Simulation summary

Formula & Symmetry & Case & Method & Specific surface energy [J/m^2] \\
\hline
ThRu3Si2 & P6/mmm & (20-21) surface & r2SCAN meta-GGA & 1.9 \\
TaGe(100) surface & P2$_{1}$3, No. 198 & - & r2SCAN meta-GGA & 2.0 \\